First-principles data

HfNbC2 (R-3m, #166), (10-11) surface plane, top layer half a plane of Hf, then C / r2SCAN / workfunction: 2.45 eV
CoAl6 (Cmcm, #63), (111) surface plane, top layer Al, then Al, Al and Al / r2SCAN / workfunction: 4.16 eV
La3Co2Ga3 (C2/m, #12), (001) surface plane, top layer Ga, then La / r2SCAN / workfunction: 3.20 eV
C15 HfCo2 (Fd-3m, #227), (111) surface plane, top layer half a plane of Hf, then 3 Co / r2SCAN / workfunction: 3.44 eV
CsCl-type YAu, (111) surface plane, top layer half a plane of Au, then Y / r2SCAN / workfunction: 3.02 eV
LaIr3 (R-3m, #166), (0001) surface plane, top layer half a plane of Ir, then La / r2SCAN / workfunction: 2.68 eV
CrRhAs (P-62m, #189), (11-21) surface plane, top layer RhAs, then Cr / r2SCAN / workfunction: 4.60 eV
MgRh4 (I4/m), (110) surface, ending in Rh over Rh and Rh / r2SCAN / workfunction: 4.58 eV